DFT results

Formula & Symmetry & System & Functional & Remark & Result \\
\hline
NaGeO6I & P312 & -3% biaxial strain in the (0001) plane & sX-LDA & - & theoretical minimum vertical band gap 6.122 eV; E_strained − E_unstrained 28.59 meV per atom; average in-plane stress (tensile positive) -13.06 GPa \\
InGa3Sb4 & I-42m & - & DFT-r2SCAN & doubtful: the gap is so narrow that the bands may be inverted & electron effective mass m* 0.01 m0 \\